DFT results

ScPtGa (Pnma) by DFT (r2SCAN) → bulk modulus K 135 GPa
LiLa(CN2)2 (P21/m) by hybrid DFT (HSE06) → calculated smallest direct band-gap energy Eg,dir 4.40 eV, calculated band-gap energy (incl. SOC) 4.28 eV
Mn3Pd9In3Al (Pm-3m) by DFT (r2SCAN) → maximum local magnetic moment 4.16 μB, magnetization 0.21 T, absolute DOS spin polarization at EF 4 %, min(E_non-FM) − EFM -40 meV per magnetic atom
Ce₃Bi₂S (Immm), (010) slab by DFT (r2SCAN) → surface energy 0.52 J/m²
NaInTe₂ (Ibam) by r²SCANh → calculated electronic band gap 1.67 eV
Ag2ZrTeO6 (R-3), (21-31) surface by DFT (r2SCAN) → surface energy 1.13 J/m²
BaCu2SnSe4 (Ama2), (100) surface by r²SCAN+rVV10 (remark: about 1.1 eV more on a face of like energy) → semi-local DFT electron affinity (EA) 2.73 eV, semilocal ionization energy 3.68 eV
Os₂Ir (Cmcm), (001) slab by DFT (r2SCAN) → surface energy 3.01 J/m²
ZrAuIn (F4̄3m) by a fit to the RPA's screening (on r²SCAN's bands) → inverse screening length 1.33 Å⁻¹
Rb₂ZnGeTe₄ (I4̄2m) by a fit to the RPA's screening (on r²SCAN's bands) → inverse screening length 1.13 Å⁻¹
InGaTe (R3̄m) by hybrid DFT (HSE06) → calculated electronic band gap 0.00 eV
mullite-type Bi₂Ga₄O₉ by DFT-PBEsol → total magnetic moment per atom 0.00 Bohr magnetons per atom
stannite Cu₂BeSnS₄, (001) slab by DFT (r2SCAN) → VBM depth below vacuum 4.84 eV
La₂Rh₃Ga₉ (C2/c) by DFT (r2SCAN) → density 8.25 g cm⁻³, decomposition energy ΔEd (compound minus competing phases) -20 meV atom⁻¹, E_coh per atom 4.30 eV/atom, density of states at the Fermi level 0.35 per eV per atom
CsAlTe₃ (P2₁/c) by hybrid DFT (HSE06) → calculated electronic band gap 2.12 eV
Bi₂Sb₂S₃ (R3̄m) by vdW-DF3-opt2 → atomic volume 27.3 Å³ per atom